According to r2SCAN, an O atom (bonded to 2 In and 2 Zn; 3.21 Å from the defect) at an O vacancy (charge 0; the missing O was bonded to 1 In, 1 Ga and 1 Zn; nearest metals Ga at 1.6 Å, In at 1.8 Å, Zn at 1.9 Å, Zn at 3.1 Å and Zn at 3.1 Å) in a-InGaZnO4 (low density, 5.53 g/cc) (remark: such values missed their lab check; a learned potential made the glass; includes a lasting rearrangement of the glass; the sign means little, as η is near 1) has a ¹⁷O quadrupolar coupling constant C_Q of 1.78 MHz and an electric field gradient asymmetry parameter of 0.90.